{"compound": "orthorhombic NaAuGe", "space_group": "Imm2", "system": "r2SCAN-relaxed structure, a < b < c", "method": "r²SCAN + Boltzmann transport with a constant relaxation time", "remark": "this method missed its lab check on Hall coefficients for a constant mean free path; so anisotropic that a polycrystal's value can lie far from the mean", "ordinary Hall coefficient for B ∥ a and ω_cτ ≪ 1 at 295 K (R_H < 0 for electrons) [×10⁻¹⁰ m³/C]": 3.80, "weak-field ordinary Hall coefficient at 295 K with the magnetic field along the b axis [×10⁻¹⁰ m³/C]": 1.92, "ordinary weak-field Hall coefficient at 295 K with the field along the c axis (negative for electron-like carriers) [×10⁻¹⁰ m³/C]": 3.96, "orientationally averaged weak-field ordinary Hall coefficient at 295 K [×10⁻¹⁰ m³/C]": 3.23}
{"compound": "CrB-type HfAl", "system": "structure optimized with r2SCAN, axes chosen so that b > c > a", "method": "PBEsol + Boltzmann transport with a constant mean free path", "remark": "the same calculation in r2SCAN missed its lab check; so anisotropic that a polycrystal's value can lie far from the mean", "ordinary Hall coefficient for B ∥ a and ω_cτ ≪ 1 at 295 K (R_H < 0 for electrons) [×10⁻¹⁰ m³/C]": 11.8, "weak-field ordinary Hall coefficient at 295 K with the magnetic field along the b axis [×10⁻¹⁰ m³/C]": 1.18, "ordinary weak-field Hall coefficient at 295 K with the field along the c axis (negative for electron-like carriers) [×10⁻¹⁰ m³/C]": 2.06, "orientationally averaged weak-field ordinary Hall coefficient at 295 K [×10⁻¹⁰ m³/C]": 5.01}
{"compound": "B2 PdCu", "space_group": "Pm-3m", "system": "cell and coordinates from the r²SCAN meta-GGA", "method": "HSE06 + Boltzmann transport with a constant relaxation time", "remark": "the same calculation in r2SCAN missed its lab check on Hall coefficients for a constant mean free path; the mean Hall coefficient's sign depends on the scattering that is assumed", "low-field Hall coefficient R_0 at T = 295 K [×10⁻¹⁰ m³/C]": -1.20}
{"compound": "hexagonal LaZn5", "space_group": "P6/mmm", "system": "cell and coordinates from the r²SCAN meta-GGA", "method": "HSE06 + Boltzmann transport with a constant relaxation time", "remark": "the same calculation in r2SCAN missed its lab check on Hall coefficients for a constant mean free path", "ordinary Hall coefficient for B ∥ a and ω_cτ ≪ 1 at 295 K (R_H < 0 for electrons) [×10⁻¹⁰ m³/C]": 4.12, "ordinary weak-field Hall coefficient at 295 K with the field along the c axis (negative for electron-like carriers) [×10⁻¹⁰ m³/C]": 10.7, "orientationally averaged weak-field ordinary Hall coefficient at 295 K [×10⁻¹⁰ m³/C]": 6.30}